Calculated properties

According to RPBE//r2SCAN+rVV10, the ligand transfer F* + CH3COOH → CH3COO* + HF, which hands CH3COO to a top Hf atom (originally bonded to 6 F) on HfF4(100) (1.52 nm² supercell) (remark: r2SCAN+rVV10 missed its lab check on barriers) has an Ea from the adsorbed state of 1.23 eV, an apparent activation barrier relative to the separated reactants of 0.56 eV and a reverse barrier from the adsorbed products of 0.24 eV.
According to HSE06 ΔSCF on r2SCAN+rVV10 geometries, a surface O atom (bonded to 2 Al, and to Zn of the adsorbate; 0.3 Å below the adsorbate-free surface's top heavy atom) beside intact adsorbed ZnEt2 on bare amorphous Al2O3 (coverage 0.90 per nm²) (remark: its lab check passed, but had no case like this; one small patch, and a learned potential made the glass; at best metastable, as a reacted form is lower; a bond of the surface opens) has an EB(O 1s) (adsorbate-free surface E_vac = 0, calibrated to one experimental line) of 536.29 eV and an O 1s CLS relative to the substrate component of -0.54 eV.
At the HSE06 on r2SCAN+rVV10 geometries level, Er-substituted polar orthorhombic ZrO2 with Er on 6.25% of cation sites and 1.56% of the O sites vacant to compensate it (coherent with the (001) plane of the polar phase at -2% biaxial strain, in its own most stable orientation, one SQS supercell (Zr30Er2O63)) (remark: not checked against measurements; 4f levels left out) shows a ΔE_HOMO relative to the polar Pca2_1 film, aligned at the anions of -0.07 eV and a lowest unoccupied level relative to that of the polar Pca21 film, aligned at the anions of -0.05 eV.
At the DFT (r2SCAN) level, Sn replacing P (SnP) in ordered In0.5Al0.5P (P-4m2, No. 115) shows a d_min(Sn–Al), q = +2 of 2.65 angstrom, a displacement of Sn from the lattice site in charge state +2 of 0.28 angstrom, a d_min(Sn–Al), q = +1 of 2.59 angstrom, a displacement of Sn from the lattice site in charge state +1 of 0.24 angstrom, a d_min(Sn–Al), q = 0 of 2.57 angstrom and a displacement of Sn from the lattice site in charge state 0 of 0.14 angstrom.